DFT results

HSE06 hybrid DFT predicts that the C-Cl pair (C(O)–Cl(O)) in m-zirconia (charge -2, spin 1/2, on the O site with 4 Zr at a mean 2.21 Å and the O site with 3 Zr at a mean 2.09 Å, about C1 symmetry, nucleus: Zr with 7 O at 2.06 to 2.28 Å, 3.11 Å from the atom with the most spin) (remark: hardly checked against measurements for such a metal; much of the isotropic part may be the PAW potential's error; the isotropic part is numerically unsure by about 3 MHz; the orbital term is left out, and may be large; the isotropic part lacks core polarization) has an isotropic ⁹¹Zr hyperfine coupling a of 30.2 MHz. PBEsol on HSE06 geometries predicts that O-site S in HfZrO4 (HZO) (Pc) (polar orthorhombic phase, Hf and Zr in alternate (001) planes, charge -1, spin 1/2, on the O site with 1 Hf and 2 Zr at a mean 2.11 Å, about C1 symmetry, nucleus: Zr with 6 O at 2.10 to 2.38 Å and 1 S at 2.37 Å, with the most spin) (remark: hardly checked against measurements for such a metal; much of the isotropic part may be the PAW potential's error; the isotropic part is numerically unsure by about 3 MHz; the orbital term is left out, and may be large; the isotropic part lacks core polarization) has an isotropic ⁹¹Zr hyperfine coupling a of 41.3 MHz.